With MACE-MPA-0 (machine-learned potential), we obtain for a (001)-oriented surface of pyrite PdSe2 (9.5 Å slab) a surface energy σ of 0.19 J m⁻².
With PET-OMAD-S (machine-learned potential), we obtain for a (100)-oriented surface of Ga3In2P5 in Imm2, No. 44 (4.0 Å slab) a surface energy σ of 0.65 J m⁻².
With DFT-PBE, we obtain for the (001) surface of NbH in I4/mmm (5.9 Å film) (remark: doubtful: it includes the strain energy of another functional's geometry) a surface energy σ of 2.39 J m⁻².
Calculations on a (010)-oriented surface of nisbite (NiSb2) (15.9 Å slab) with DFT (LDA) yield a surface energy σ of 1.06 J m⁻².